Calculated properties

Formula & Space group & Case & Theory & Lowest optical phonon at the zone centre (negative if imaginary) [cm⁻¹] \\
\hline
Cd2Mg2S3Se & Pmm2, #25 & - & PET-MAD-S 1.6+D3(BJ) (machine-learned potential) & 45.41 \\
AgAlTe2 & I-42d & +2.25% biaxial strain in the (001) plane & DFT (PBE) & 31.26 \\
Sb4S3Se3 & Pm & - & PET-MAD-S 1.6+D3(BJ) (machine-learned potential) & 23.24 \\
CsGaF4 & I-4m2, #119 & - & PET-MAD-S 1.6 (machine-learned potential) & -51.60 \\